First-principles data

hexagonal La3NiInS7 (space group P63, hexagonal) by DFT (r2SCAN) => bulk modulus 49 GPa
ZrFeSi (space group P4/nmm) by DFT (r2SCAN) => bulk modulus 147 GPa